{"compound": "NbWPd2Si2", "space_group": "P21/m", "system": "(010) surface, 3.7 Å film", "method": "TM", "electronic density of states near the Fermi level (within about 0.2 eV) [states/eV per atom]": 0.672}
{"compound": "Hf2CoCu3Al2", "space_group": "P3m1, No. 156", "system": "Cd_Cu (next to 3 Al, 3 Co, 1 Cu and 4 Hf), 1 of 12 replaced", "method": "HSE06", "electronic density of states near the Fermi level (within about 0.4 eV) [states/eV per atom]": 0.354}
{"compound": "WGeAs", "space_group": "C2/m, No. 12", "system": "(010) face, thickness t = 9.8 Å", "method": "PBEsol", "surface formation energy [J/m²]": 1.9}
{"compound": "SrS3", "space_group": "P-421m, No. 113", "system": "(100) face, thickness t = 13.3 Å", "method": "HSE06", "computed band-gap energy [eV]": 2.5}
{"compound": "Cs2AgBiBr6 double perovskite", "system": "Mg_Bi, 1 of 4 replaced", "method": "r2SCAN", "a-axis lattice constant [angstrom]": 11.21, "mean dopant-site bond length (CN = 6) [angstrom]": 2.715, "relative variation of the volume per atom [%]": -3.552}
{"compound": "V2WCr3", "space_group": "Cmmm, No. 65", "system": "(100) face, thickness t = 4.1 Å", "method": "rMS-RPBEl", "electron work function [eV]": 4.5}
{"compound": "Hf6GaSb2", "space_group": "P-62m, No. 189", "method": "optB86b-vdW", "remark": "doubtful: it includes the strain energy of another functional's geometry", "formation enthalpy [eV atom⁻¹]": -0.5}
{"compound": "Ta5Rh4Pt", "space_group": "P4/mmm, No. 123", "method": "HSE06", "electronic density of states near the Fermi level (within about 0.2 eV) [states/eV per atom]": 0.608}